{"compound": "SrRhF6", "space_group": "R-3m", "method": "r2SCAN meta-GGA", "enthalpy of formation [eV/atom]": -2.7}
{"compound": "LiFe2VS4", "space_group": "Fmm2", "method": "r²SCAN+rVV10", "enthalpy of formation [eV/atom]": -0.9}
{"compound": "Hf(TeO3)2", "space_group": "P21/c", "method": "DFT (PBE)", "enthalpy of formation [eV/atom]": -1.8}
{"compound": "half-Heusler LiCdAs", "space_group": "F-43m", "method": "r²SCANh", "enthalpy of formation [eV/atom]": -0.6}
{"compound": "Be2ScAlTe5", "space_group": "P3m1", "method": "r²SCAN+rVV10", "enthalpy of formation [eV/atom]": -0.7}
{"compound": "AgNiF3", "space_group": "C2/m", "method": "r²SCAN+U", "enthalpy of formation [eV/atom]": -1.8}
{"compound": "Y3Cu3O7", "space_group": "Cm", "method": "r2SCAN meta-GGA", "enthalpy of formation [eV/atom]": -2.5}
{"compound": "NaFeVO4", "space_group": "Pc", "method": "r²SCAN+U", "enthalpy of formation [eV/atom]": -2.1}